Simulation summary

Calculations on Sb vacancy in GeSb2Te4 (R3m) (site 3a at 0 0 0.24, in the growth that favours it most) with r²SCAN+rVV10 with HSE06 band edges (remark: Its formation energy is below zero at every Fermi level, so either the crystal takes up this defect in bulk, or a competing phase that would limit it isn't listed) yield a formation energy with Fermi level at valence band top (charge 0) of -0.71 eV, a formation energy with Fermi level at valence band top (charge -1) of -0.71 eV, a formation energy with Fermi level at valence band top (charge -2) of -0.71 eV and a formation energy with Fermi level at valence band top (charge -3) of -0.70 eV. With r2SCAN meta-GGA, we obtain for the (101) face of La$_3$Ta$_2$N$_6$ (No. 139) (TaN termination above N) a tensile surface stress averaged over directions of 2.5 N/m. Calculations on Sn$_2$P$_2$S$_6$ (No. 12) with r²SCAN+rVV10 yield an energy of formation of -0.4 eV per atom. With r²SCAN+rVV10, we obtain for ThH2I2 (#166) a layer electron affinity of 3.67 eV, a layer thickness between outermost nuclei of 4.82 Å, a layer strain when freed of 0.0 %, a layer spacing in the crystal of 8.90 Å and a shortest contact between layers of 4.09 Å.